## amorphous InGaZnO4, O atom (bonded to 2 In and 2 Zn at 1.93 to 2.25 Å), defect-free, quenched sample 7
r2SCAN with semicore states results
remark: such values missed their lab check; a learned potential made the glass
quadrupole coupling C_Q of ¹⁷O: 1.82 MHz